Simulation summary

Compound, Case, Functional, Remark, Thermochemical threshold Eth(0 K) [eV]
electron-attachment-induced fragmentation of vapor-phase TaHF into TaF⁻ and neutral H, -, B2GP-PLYP-D3(BJ)//ωB97X-D3(BJ), not checked against measurements; a ground state's spin is unsure, 2.20
reaction CF3SF5(g) + e⁻ → SF5CF2⁺(g) + F⁻(g) + e⁻, parent molecule: trifluoromethylsulfur pentafluoride, B2GP-PLYP-D3(BJ)//ωB97X-D3(BJ), not checked against measurements, 10.88
gas-phase dissociative ionization e⁻ + SiH2(nBu) → SiH2 + nBu⁺ (rearranged) + 2 e⁻, -, B2GP-PLYP-D3(BJ)//ωB97X-D3(BJ), not checked against measurements, 9.69
the gas-phase dissociative ionization e⁻ + GeMe3(NC4H8) → GeMe2(NC4H8)⁺ + CH3 + 2 e⁻, ligand: pyrrolidino, B2GP-PLYP-D3(BJ)//ωB97X-D3(BJ), not checked against measurements, 8.76
gas-phase dissociative ionization e⁻ + ScH(vinyl)2 → ScH(vinyl)⁺ + C2H3 + 2 e⁻, -, CCSD(T)//ωB97X-D3(BJ), not checked against measurements, 9.82
reaction GaOI(g) + e⁻ → GaI⁺(g) + O⁻(g) + e⁻, -, PBE0-D3(BJ)//ωB97X-D3(BJ), not checked against measurements, 10.74
gas-phase dissociative ionization e⁻ + OsMe → Os⁺ + CH3 + 2 e⁻, -, ωB97M-V//ωB97X-D3(BJ), not checked against measurements, 10.96
the gas-phase dissociative electron attachment e⁻ + Co(EtCp)H → Co(EtCp)⁻ + H, -, PBE0-D3(BJ)//ωB97X-D3(BJ), not checked against measurements, 2.20